Calculated properties

| crystal | space group | system | method | remark | result |
|---|---|---|---|---|---|
| Ge3Sn | P-4m2 | (210) face | r2SCAN | - | work function Φ 4.59 eV |
| zinc metagermanate | Pnma | - | r2SCAN | - | calculated Kane energy at the minimum direct band gap 0.00 eV |
| BaGeNa2Te4 | I-42m | - | HSE06 | - | calculated min. direct gap 0.84 eV; bandgap calculated with spin–orbit coupling (SOC) 0.85 eV; theoretical density 4.82 g/cm³; energy relative to competing phases 15 meV atom⁻¹ |
| orthorhombic perovskite gadolinium orthogallate | - | - | HSE06 | - | calculated band-gap energy 5.67 eV |
| Cl6IrMn | Fm-3m | - | r2SCAN | - | 1/α at 30.4 nm (TDDFT) 76.2 nm; 1/α at 58.4 nm (TDDFT) 10.8 nm; TDDFT reflectance at 30.4 nm 0.32 %; TDDFT reflectance at 58.4 nm 9.3 % |
| Nb3O10Sr4 | Pbca | (001) face | r2SCAN | - | surface formation energy 0.79 J/m2 |
| Ga2Rh | Fm-3m | - | r2SCAN | - | total magnetic moment per atom 0.00 μB per atom |
| Zn3BeS4 | R3m | - | B3LYP, of the electrons alone, at long wavelengths | - | birefringence 0.013; RI 2.253 |
| AgAs2In3Te2 | P-4m2 | - | Boltzmann equation in r2SCAN | without scattering by electrons | max-to-min anisotropy ratio of the phonon thermal conductivity at 300 K from r²SCAN BTE calculations 1.85; minimum over directions of the lattice thermal conductivity κl at 300 K from r2SCAN Boltzmann transport 1.69 W/(m K); average lattice thermal conductivity at 300 K from the Boltzmann transport equation with r2SCAN 2.65 W/(m K) |
| CdGe2I6 | P-31m | - | r2SCAN+rVV10 | - | bulk modulus B 18 GPa |
| kesterite Ag2SnTe4Zn | - | temperature: 300 | PBEsol | - | relative contribution of four-phonon processes to the scattering of heat-carrying modes at 300 K, from the Boltzmann transport equation with the PBEsol functional 26.1 %; thermal-conductivity-weighted median phonon mean free path Λ50 at 300 K (Boltzmann transport, PBEsol) 115.1 nm |
| BeCl4Tl2 | Pnma | carriers: electrons | HSE06 | - | HSE06 minimum same-k energy spacing from the lowest conduction band to the next near the conduction band minimum (up to 5 eV) 0.00 eV |
| AlLiOY2 | P4/mmm | - | r2SCAN | - | V/N 18.6 Å3/atom |
| AgAlMg2S4 | I-42m | (112) face | r2SCAN+rVV10 | - | surface formation energy 0.88 J/m2 |
| Bi4Se3S3 | Pmc21 | - | DD-RSH-CAM with spin-orbit coupling | - | calculated band-gap energy 1.13 eV |
| Y3Ga3Al2SnO14 | P321 | - | r2SCAN | - | theoretical density 5.19 g/cm³; energy relative to competing phases 73 meV atom⁻¹; cohesive energy (E_coh) 5.96 eV/atom |
| Si3Tc5 | I4/mcm | - | r2SCAN | - | shear modulus G 112 GPa; Young's modulus E 297 GPa |
| As2BaCu4 | R-3m | (11-26) face | r2SCAN+rVV10 | - | work function Φ 3.57 eV |
| AsCdIn3Te4 | P1 | (001) face | r2SCAN | - | surface formation energy 0.35 J/m2 |
| O9Ta2Zn4 | P-3c1 | - | r2SCAN | - | V/N 10.9 Å3/atom |
| ScZrRu2 | Fm-3m | - | anisotropic Eliashberg theory in r2SCAN | - | superconducting transition temperature from anisotropic Eliashberg theory in r2SCAN, including any correction for spin-orbit coupling 0.0 K |
| In3SbSe2 | I4/mmm | - | derived from Eliashberg theory (on r2SCAN's linear response, with PBEsol's spin-orbit correction) | - | superconducting thermodynamic critical field Bc at T = 0 K 24 mT |
| CdCuEr2 | P4/mmm | - | phonons alone in r2SCAN, at 300 K | - | r2SCAN electron mean free path at 300 K, including any spin-orbit correction 5.0 nm; resistivity due to phonon scattering at 300 K, calculated with the r2SCAN functional and any correction for spin-orbit interaction 31.44 μΩ·cm |
| AgFe3Pt4 | P4/mmm | - | r2SCAN | - | V/N 14.5 Å3/atom |